First-principles data

formula  space group  case  method  remark  result
GaAl2N3  No. 156  -  PBEsol+D3  doubtful  hole mass (harmonic mean over directions) 0.556 m_e
In2AsBr  P-6m2  -  LDA  doubtful: the gap is so narrow that the bands may be inverted  hole mass (harmonic mean over directions) 0.928 m_e
ordered GeZr0.5Ti0.5O3  No. 107  -  mBJ  -  hole mass (harmonic mean over directions) 0.750 m_e
ordered Sr0.5Ca0.5SnO3  No. 123  -  PBE  doubtful  hole mass (harmonic mean over directions) 1.036 m_e
YPbPI2  No. 187  -  r2SCAN  -  hole mass (harmonic mean over directions) 1.023 m_e
lanthanum orthotantalate  No. 13  -0.5% [001] uniaxial strain  r2SCAN+rVV10  -  hole mass (harmonic mean over directions) 1.864 m_e; energy relative to the unstrained cell 0.206 meV/atom; uniaxial stress, positive in tension -0.947 GPa
Sc3In2Al3N8  Cm  +2.25% biaxial strain in the (010) plane, other dimensions held  SCAN  -  hole mass (harmonic mean over directions) 0.502 m_e
SrZnS2  No. 166  -  PBE  -  hole mass (harmonic mean over directions) 0.457 m_e